DFT results

With r2SCAN, we obtain for MnRh$_2$Al$_3$ [#123] an interband imaginary permittivity ε″ at 0.5 eV of 31, an interband imaginary permittivity ε″ at 0.75 eV of 32, an interband imaginary permittivity ε″ at 1 eV of 28, an interband imaginary permittivity ε″ at 1.25 eV of 22, an interband imaginary permittivity ε″ at 1.5 eV of 20 and an interband imaginary permittivity ε″ at 2 eV of 16.
With r2SCAN, we obtain for La$_3$Zn$_2$Si$_4$ [#12] a ρλ along the worst axis of 35.5 ×10⁻¹⁶ Ω m².